Simulation summary

Within optB88-vdW, hexagonal BaPdO$_{3}$ (#186) is found to have a volume of 15.1 Å^3/atom. Lu2AsPO8 (I-4m2) was studied in LDA, where its volume equals 11.7 Å^3/atom. SrCaTi2O6 (Imm2) was studied in rigid-ion Morse (force field), where its volume equals 11.7 Å^3/atom. Bi2Sb2SeSTe4 (P2/m) was studied in PET-OMat-S+D3(BJ) (machine-learned potential), where its volume equals 30.3 Å^3/atom. trigonal Li$_{3}$YSc$_{2}$S$_{3}$Te$_{3}$ (#157) (ε$_{biax}$ = -0.8% in the (10$\bar{1}$0) plane) was studied in HSE06, where its volume equals 24.4 Å^3/atom. tetragonal ordered Cs$_{0.5}$Rb$_{0.5}$SrP (#99) was studied in vdW-DF3-opt1, where its volume equals 36.4 Å^3/atom. Within HSE03, tetragonal Ti$_{4}$Mo (#87) is found to have a volume of 16.8 Å^3/atom. Within PET-OMat-S (machine-learned potential), orthorhombic WMo$_{2}$C$_{3}$ (#38) is found to have a volume of 10.5 Å^3/atom.